Task: estimate the PBEsol ΔSCF on r²SCAN+rVV10 geometries result for a C atom (in C2H5Zn; bonded to 2 H, C and Zn) of the adsorbed product of the step ZnEt2 → ZnEt* + Et* on bare TiN(100) (coverage 0.86 per nm²) (remark: its lab check passed, but had no case like this; the product may have lower forms).
Answer: E$_B$(C 1s) (E$_F$ = 0, calibrated to one experimental line) 283.98 eV

Task: estimate the RPBE//rev-vdW-DF2 result for the elementary step SiH$_2$I$_2$* → SiHI$_2$* + H* on the Co/Si-terminated CoSi(100) surface precovered by 2.6 acac nm⁻² (1.56 nm² cell, acac: acetylacetonate) (remark: it may split as it lands; the reactant is unbound in this method, so this means little).
Answer: E$_a$ from the adsorbed reactant 0.17 eV